Compound	Space group	System	Method	Result
aluminum monoselenide	No. 194	-	HSE06	calculated VBM–CBM gap 1.78 eV
HgZn3Se4	No. 215	mercury self-interstitial	the study of a defect (r2SCAN, against HSE06's band edges)	ΔHf of the defect at EF = E_VBM + Eg/2 in its most favorable growth limit 1.88 eV; formation energy of the interstitial with the Fermi level at midgap, referenced to the pure element 1.88 eV
TaNb3	No. 225	-	r²SCAN	E_form 0.00 eV/atom
Ag2BiGa2Al7S16	No. 5	-	HSE06	E_form -0.91 eV/atom
CsYW2O8	No. 15	(1 1 0) surface plane	r²SCAN	surface energy γ 0.65 J/m2
rorisite (CaClF)	P4/nmm	-	r²SCAN	magnetic moment per atom 0.00 Bohr magnetons per atom
chalcopyrite copper aluminum telluride	-	-	r2SCANh	mean atomic volume 27.4 Å³ per atom
Zr3Fe4Si4	Immm	(015) surface	r2SCAN+rVV10	E_vac − EF 4.09 eV
Nd2Fe4Ir13	No. 160	-	r²SCAN	shear modulus of elasticity 104 GPa; elastic modulus 272 GPa
Hg7Cd24PdTe32	Cmm2	-	r2SCAN+rVV10	E_form -0.41 eV/atom
Ta5Ge2As	I4/mcm	-	r²SCAN	shear modulus of elasticity 106 GPa; elastic modulus 274 GPa
WMo	Cmmm	(131) surface	r²SCAN	surface energy γ 3.44 J/m2